| Crystal | System | Method | Remark | Principal ²⁷Al hyperfine value (smallest in size) [MHz] | Principal ²⁷Al hyperfine value (middle in size) [MHz] | Principal ²⁷Al hyperfine value (largest in size) [MHz] |
|---|---|---|---|---|---|---|
| w-AlN | defect pair of boron replacing aluminum and calcium replacing aluminum, charge +1, spin 1, about C1 symmetry, nucleus: Al with 4 N at 1.86 to 1.91 Å, 4.52 Å from the atom with the most spin | HSE06 | the isotropic part lacks core polarization | -13.0 | -14.3 | -14.8 |